First-principles data

## InAuHf (#216), ε_biax = +2% in the (001) plane
MS2 results
calculated electronic band gap: 0.2 eV

## Sc4GeSe2Te (P2/m)
PBEsol results
DOS within ~0.2 eV of EF: 0.409 states/eV per atom
Hill shear modulus: 48.75 GPa
E_VRH: 121.7 GPa
Poisson's ratio (Voigt–Reuss–Hill average): 0.248
polycrystalline P-wave velocity: 5.237 km s⁻¹
transverse wave speed cT in a polycrystalline solid: 3.033 km s⁻¹

## AcLuS3 (Cmcm)
HISS results
calculated lowest direct bandgap: 2.660 eV
reciprocal of the direction-averaged inverse hole effective mass: 0.505 m0
Hill shear modulus: 41.02 GPa
E_VRH: 104.9 GPa
Poisson's ratio (Voigt–Reuss–Hill average): 0.278
polycrystalline P-wave velocity: 4.465 km s⁻¹

## Al2In3SbS6 (#12)
r2SCAN results
formation energy: -0.7 eV/atom

## Al3PSb2 (P3m1), on the lattice of Ga3PSb2
r2SCAN results
remark: without LO-TO splitting
top zone-centre optical mode: 440 cm⁻¹

## Ga4SSe3Te2 (#160)
r2SCAN+D3(BJ) results
DOS within ~0.2 eV of EF: 0.244 states/eV per atom

## Mn (Pm-3n)
MS-B86bl results
calculated electronic band gap: 0.0 eV
experiment: Mn (phase not stated): band gap 0 eV (a metal, no gap)

## LiNa2H2At (#139)
EV93 results
mean high-frequency relative permittivity: 3.782
directionally averaged long-wavelength refractive index: 1.945
birefringence (ne − no): -0.073

## GaIn4AsSb4 (#44), pressure: 4.5 GPa
HSE06 results
calculated lowest direct bandgap: 0.613 eV

## NaCl-type magnesium selenide, under uniaxial strain of +3.6% in the [001] direction, other dimensions fixed
PBEsol results
static dielectric constant: 23

## Al2B4N5As (#146)
PBEsol results
directionally averaged long-wavelength refractive index: 2.436

## PdYAs (#186)
PET-OMAD-S (machine-learned potential) results
Hill shear modulus: 44.45 GPa
E_VRH: 116.5 GPa
C11: 205.8 GPa
C12: 116.4 GPa
C13: 63.59 GPa
C33: 105.9 GPa

## RbB2NbO6 (#148), constrained to the KB2NbO6 lattice
DD-r2SCANH results
calculated lowest direct bandgap: 5.602 eV

## NbTa2ZrSi2 (#8)
r2SCAN results
average Nb-site bond length (15 nearest neighbors): 3.064 Å

## Nb4TeSe (#74)
LDA (VWN) results
remark: doubtful: it includes the strain energy of another functional's geometry
mixing energy relative to Nb2Se and Nb2Te in the P4/nmm structure: -1.491 meV atom⁻¹

## Zn4HgTe5 (#160), pressure: 0.5 GPa
HSE06 results
remark: without LO-TO splitting
top zone-centre optical mode: 197 cm⁻¹

## RbScTe2 (P63/mmc), +1.6% biaxial strain in the (0001) plane
r2SCAN results
lowest zone-center optical phonon frequency (negative if imaginary): 31.51 cm⁻¹
mean high-frequency relative permittivity: 6.776
directionally averaged long-wavelength refractive index: 2.603

## PtTe2 (P-3m1), -1% uniaxial strain along [11-20]
r2SCAN results
mean ε_trans: 0.516 %

## CuAg2AsTe4 (#82), ε_biax = +1% in the (110) plane
PET-OMAD-S (machine-learned potential) results
remark: without LO-TO splitting
top zone-centre optical mode: 192 cm⁻¹

## PbSnBe2P4 (#82)
PBEsol results
formation energy: -0.1 eV/atom

## In2SrH2 (#164)
HSE06 results
calculated electronic band gap: 0.0 eV

## NSe2O (#2), pressure: 1 GPa
optB88-vdW results
calculated electronic band gap: 0.8 eV

## Pd5SnSe2 (I4/mmm), +3% biaxial strain in the (001) plane
rVV10 results
remark: doubtful
strain energy: 9.846 meV atom⁻¹

## Al2Ga2B3As7 (#119)
HSE06 results
calculated electronic band gap: 1.3 eV